crystal & case & theory & remark & iridium 4f7/2 electron binding energy below the Fermi level after calibration against a single experimental peak [eV] & ΔE$_{B}$(Ir 4f7/2) relative to the substrate line [eV] \\
\hline
Ir(111)-(2×2) with 0.25 ML of O in fcc sites & surface Ir atom (bonded to 9 Ir, and to C of the adsorbate; 1.2 Å below the adsorbate-free surface's top heavy atom) beside intact adsorbed aniline, adsorbate coverage of 0.98 per nm² & PBEsol ΔSCF on r2SCAN+rVV10 geometries & its lab check passed, but had no case like this; a bond of the surface opens & 60.40 & -0.41 \\